{"formula": "Co4NiCu", "sg": "P3m1", "xc": "r²SCAN", "V/N [Å³/atom]": 10.8}